{"compound": "ScVWO7", "space_group": "P213", "method": "r2SCAN+rVV10", "enthalpy of formation [eV/atom]": -2.77}
{"compound": "V₃MnFe₂", "space_group": "No. 164", "method": "r²SCAN", "net magnetization [μB/atom]": 0.31}
{"compound": "Y₂Zr₂O₄NI₃", "space_group": "No. 11", "method": "r2SCAN+rVV10", "net magnetization [μB/atom]": 0.00}
{"compound": "MnP-type CoAs", "method": "r²SCAN", "maximum magnetic moment on an individual atom [μB]": 0.38, "saturation magnetisation μ_0M_s [T]": 0.15, "magnitude of the spin polarisation of the Fermi-level density of states [%]": 48, "lowest energy among non-FM spin configurations, referenced to FM [meV per magnetic atom]": 11}
{"compound": "Zr2As2Te", "space_group": "R-3m", "method": "r2SCAN+rVV10", "mass density [g/cc]": 6.54, "energy relative to competing phases [meV/atom]": 68, "atomisation energy per atom [eV/atom]": 5.21, "electronic DOS g(E_F) [per eV per atom]": 0.47}
{"compound": "BaTa3GaN", "space_group": "Cmcm", "method": "r²SCAN", "net magnetization [μB/atom]": 0.00}
{"compound": "In₂C", "space_group": "No. 2", "method": "r²SCAN", "mass density [g/cc]": 6.17, "atomisation energy per atom [eV/atom]": 4.12, "electronic DOS g(E_F) [per eV per atom]": 0.29}
{"compound": "MgAlON", "space_group": "Pca21", "method": "derived from the RPA on the volume (on r2SCAN's orbitals)", "ρ_RPA [g/cc]": 3.01}
{"compound": "SiB₂₄C", "space_group": "No. 118", "method": "r²SCAN", "enthalpy of formation [eV/atom]": -0.04}
{"compound": "CuSc₃O₅", "space_group": "No. 11", "method": "r²SCAN", "V/N [Å3/atom]": 12.2}
{"compound": "Lu₅Cu₃O₁₂", "space_group": "No. 7", "system": "(111) surface plane", "method": "r2SCAN+U", "surface energy γ [J m⁻²]": 1.21}
{"compound": "C15 SrPt₂", "method": "r²SCAN", "V/N [Å3/atom]": 19.9}
{"compound": "Ge₂ON₂", "space_group": "No. 36", "method": "r²SCAN", "net magnetization [μB/atom]": 0.00}
{"compound": "Li₂₁Mg₆Mn₅N₂₀", "space_group": "No. 1", "method": "r2SCANh", "enthalpy of formation [eV/atom]": -0.61}
{"compound": "CaLaYPo4", "space_group": "Cm", "method": "r2SCAN+rVV10", "enthalpy of formation [eV/atom]": -1.47}
{"compound": "TlBaF₅", "space_group": "No. 62", "method": "G₀W₀@r2SCAN", "offset of the lowest direct bandgap above the fundamental bandgap in one-shot GW before excitonic corrections [eV]": 0.00}